Computed values

bare Co(0001), surface Co atom (bonded to H and 9 Co; level with the adsorbate-free surface's top heavy atom; one of 2 alike) beside the adsorbed product of the step AlHMe2 → AlMe2* + H*, coverage 1.19 per nm²
functional: RPBE ΔSCF on r2SCAN+rVV10 geometries
remark: its lab check passed, but had no case like this; its calibration, in a metal, may not carry over; the product may have lower forms; about the mean of a spin-split line
Co 2p3/2 BE (vs. EF, one-point calibration to experiment): 778.16 eV